We ran r²SCAN on the (10-12) surface plane of strontium calcium oxide (SrCa2O3) in P-3m1, #164 (outermost layer SrCa2O3, subsurface SrCa2O3, from the bulk band edges) and found that its electron affinity χ is 0.21 eV.